DFT results

| Formula | Symmetry | Case | Functional | Remark | Length of the most stretched Hf–O bond at 12.2% shear strain [Å] |
|---|---|---|---|---|---|
| HfO2 | P2_1/c | baddeleyite structure, axes a < b < c, β = 100°, in shear on (011) along [100], other stresses relaxed | r2SCAN | past the peak, where the crystal may have given way | 2.654 |